DFT results

polar orthorhombic (Pca21) Hf0.5Zr0.5O2 with Ge on 6.25% of the cation sites, polar-phase (001) in-plane lattice, ε∥ = -2%, this phase in its lowest-energy epitaxial orientation, single quasirandom Hf15Zr15Ge2O64 supercell by r2SCAN+rVV10 → mean Bader charge of Ge 2.51 e, mean Bader charge of Hf 2.73 e, mean Bader charge of Zr 2.69 e, mean Bader charge of O -1.35 e
Ge-substituted Pbca ZrO2 (antipolar orthorhombic), Ge/(all cations) = 6.25%, polar-phase (111) in-plane lattice, ε∥ = 0%, this phase in its lowest-energy epitaxial orientation, single quasirandom Zr30Ge2O64 supercell by r2SCAN+rVV10 → mean Bader charge of Ge 2.48 e, mean Bader charge of Zr 2.69 e, mean Bader charge of O -1.34 e